Calculated properties

compound & case & method & remark & lg(r$_{net}$ / s⁻¹) per site, competing pathways excluded, T = 150 °C & lg(r$_{net}$ / s⁻¹) per site, competing pathways excluded, T = 250 °C & lg(r$_{net}$ / s⁻¹) per site, competing pathways excluded, T = 350 °C & lg(r$_{net}$ / s⁻¹) per site, competing pathways excluded, T = 450 °C \\
\hline
SiOCH, modeled as methylated amorphous SiO$_2$ with 2.8 Si-CH$_3$ and 1.4 OH per nm² & reaction OH* + BuNH2 → C4H10N* + H2O (BuNH2 = butylamine), 1.45 nm² cell, gas at 10 Pa & transition-state theory on HSE06-D3(BJ)//r2SCAN+rVV10 & r2SCAN+rVV10 missed its lab check on sticking probabilities; one patch of a glass that a learned potential made; the slab may have a lower form & -7.0 & -5.9 & -5.2 & -4.6 \\